Calculated properties

| compound | symmetry | system | method | remark | result |
|---|---|---|---|---|---|
| Nb3W3Mo2 | Immm | - | PET-OMat-S (machine-learned potential) | - | energy of formation -0.07 eV per atom |
| NbCuAl2 | P4/mmm | neutral aluminum vacancy defect (Vac_{Al}), 32-atom cell, from the pure elements | HSE06 hybrid DFT | doubtful: it includes the strain energy of another functional's geometry | defect formation energy 2.92 eV |
| Mg2Zn3SSe4 | Cm | - | r2SCAN+SOC | - | mean electron mass 0.17 electron masses |
| Cd4OSe3 | Pmn21 | - | B1WC | - | calculated band gap 1.09 eV |